DFT results

According to r²SCAN+rVV10 shifted to the HSE06 gap, Cs3KCd2Br8 (P-3m1) has a long-wavelength refractive index of 1.70, a clamped-ion dielectric permittivity ε(∞) of 2.88, a RI at 589 nm of 1.73, a static electronic birefringence of 0.053, a birefringence at 589 nm of 0.057 and a constringence of 31.